## TaHf [Fd3̄m], on the lattice of HfW
DFT (PBEsol) results
mean NN distance: 2.845 Å
mean bond length between the Ta site and its 8 nearest neighbours: 2.845 Å

## Ag2In2TeSe3 [C2]
B1WC results
theoretical smallest direct gap: 0.820 eV

## YGaH6 [R-3m], -1% biaxial strain in the (0001) plane
hybrid DFT (HSE06) results
remark: without LO-TO splitting
highest Γ-point phonon frequency: 1645 1/cm

## Mg2SnGeP4 [I-4]
MS-B86bl results
theoretical smallest direct gap: 1.916 eV

## SiSO [I2₁2₁2₁]
GAM results
maximum zone-centre vibrational frequency of the computational cell: 942.2 1/cm

## Au₄Pt₅ [I4/mmm]
DFT (r2SCAN) results
unit cell dimension a: 8.572 Å
c: 3.970 Å
mass density: 20.07 g cm⁻³
mean NN distance: 2.820 Å
avg. distance from Pt to its 12 NNs: 2.834 Å

## MnScNa₂Se₄ [P2/m]
DFT (PBEsol) results
net magnetization: 0.50 μ_B/atom

## BeCd₂SSe₂ [P3m1]
HSE03 results
theoretical smallest direct gap: 1.792 eV
hole effective mass mh* harmonically averaged over directions: 0.372 m_0

## MgZn2Hg3Se4Te2 [Cm]
AM05 results
hole effective mass mh* harmonically averaged over directions: 0.173 m_0
mixing energy relative to MgZn₅Se₄Te₂ and MgHg₅Se₄Te₂ in the P31m structure: -3.617 meV atom⁻¹

## VIr2Ni2 [C2/m]
hybrid DFT (HSE06) results
bulk modulus: 297 GPa

## Ir₂ZrCa [P4/mmm]
DFT (r2SCAN) results
electron-phonon resistivity at 300 K: 4.4 μΩ cm

## ordered Ge₀.₃Si₀.₇ [Imm2], +1% uniaxial strain along [010]
TASK results
theoretical smallest direct gap: 0.812 eV